{"compound": "Sc2Ni2O7", "space_group": "Fd-3m", "method": "PET-OMAD-S (machine-learned potential)", "remark": "without LO-TO splitting", "highest optical phonon frequency at Γ [cm^-1]": 696}
{"compound": "TiMoAlC", "space_group": "P-3m1", "method": "PET-OMat-S (machine-learned potential)", "remark": "without LO-TO splitting", "highest optical phonon frequency at Γ [cm^-1]": 656}
{"compound": "C12H14MnN4O14", "space_group": "P-1", "system": "at 1.5 GPa", "method": "rVV10", "remark": "doubtful; without LO-TO splitting", "highest optical phonon frequency at Γ [cm^-1]": 3545}
{"compound": "Sc3SnP2", "space_group": "P63/mmc", "method": "PBEsol", "remark": "without LO-TO splitting", "highest optical phonon frequency at Γ [cm^-1]": 365}